Computed values

[PBEsol] CaZrSO₆ (space group P312): average ε∞ = 3.908, n_avg (long-wavelength limit, mean over directions) = 1.977, birefringence Δn (ne − no) = -0.288